Computed values

| formula | symmetry | functional | remark | energy of mixing from TlHBr2 and TlHI2 in the I4/mcm structure [meV/atom] |
|---|---|---|---|---|
| TlHIBr | Ima2 | HSE06 | doubtful: it includes the strain energy of another functional's geometry | -6.220 |